Computed values

According to RPBE at r2SCAN's lattice, a silicon substitutional on hafnium adjacent to a nitrogen substitutional on oxygen (Si_{Hf}–N_{O}) in polar orthorhombic hafnia (space group Pca2_1, no. 29) (charge -1, at a 4-fold site of O, C1 symmetry, local vibrational mode: the 2nd highest of 3, mainly a stretch of O-Si) (remark: its lab check passed, but had no case like this; the structure may be metastable in r2SCAN) has a harmonic wavenumber of 818 1/cm. According to rev-vdW-DF2, the band of the bend of SiH bonded to Ge and two Si (2 modes per cell) beside the reacting site before the step AsH3(g) → AsH2* + H* (at two bonded surface atoms (bare Ge and bare Ge)) on H-terminated Si(110) (apart from the reaction site) (1.3 nm² surface cell) has an intensity-weighted average harmonic wavenumber of 590 1/cm. According to r2SCAN+rVV10, the band of the antisymmetric deformation of CH3 bonded to Ru and Si (mixed with the antisymmetric deformation of CH3 bonded to Si; the higher in wavenumber of 2 such; 2 modes per cell) at the reacting site before the step SiMe3* → SiMe2* + Me* (earlier: SiMe3(NMe2) dissociates at its bond to NMe2) on bare ruthenium (0001) substrate (1.0 nm² surface cell) (remark: such values missed their lab check in r2SCAN+rVV10) has an intensity-weighted average harmonic wavenumber of 1432 1/cm and a harmonic wavenumber after deuteration (H → D) of 1037 1/cm. At the rev-vdW-DF2 level, the band of the C-C stretch of CH3 bonded to C (the lower in wavenumber of 2 such; one mode per cell) at the reacting site after the step O-HfCl3* + iPrOH → O-HfCl2(OiPr)* + HCl (earlier: HfCl4 binds at O-H and loses Cl as HCl) on Q³ α-cristobalite SiO2(101) surface (4.9 SiOH nm⁻²) (1.6 nm² surface cell) (remark: such values missed their lab check in r2SCAN+rVV10; the product may have lower forms) shows a harmonic wavenumber of 846 1/cm. At the rev-vdW-DF2 level, the band of the S-H stretch of hydrogen-bonded SH2 bonded to Zn (the lower in wavenumber of 2 such; one mode per cell) at the reacting site after the step S-H* + SiMe3(NMe2) → S-SiMe3* + HNMe2 on cubic (zinc-blende) ZnS(110) with H2S adsorbed two-thirds molecularly and one-third dissociatively as SH and H, at one molecule per surface Zn site (1.2 nm² surface cell) (remark: the product may have lower forms) shows a harmonic wavenumber of 1790 1/cm. At the DFT-r2SCAN level, P on N's site next to P on N's site in wurtzite GaN (space group P63mc) (charge +2, Cs symmetry, local vibrational mode: the 3rd highest of 4, in a phonon gap) (remark: its lab check passed, but had no case like this) shows a harmonic wavenumber of 444 1/cm. According to rev-vdW-DF2, the band of the antisymmetric deformation of CH3 bonded to C (2 modes per cell) at the reacting site after the step Pt(MeCp)Me3 → Pt(MeCp)Me2* + Me* on bare molybdenum (110) substrate (1.1 nm² surface cell) (remark: such values missed their lab check in r2SCAN+rVV10; other bonds also changed, which the equation doesn't show; the product may have lower forms) has an intensity-weighted average harmonic wavenumber of 1419 1/cm. At the RPBE level, a hydrogen interstitial defect adjacent to a vacant tungsten site (H_{i}–Va_{W}) in 2H-tungsten diselenide (2H polytype, at the measured lattice, charge -2, Cs but nearly C2v symmetry, local vibrational mode: the 3rd highest of 3, a bend or wag of H across its bonds to W and W) shows a harmonic wavenumber of 776 1/cm.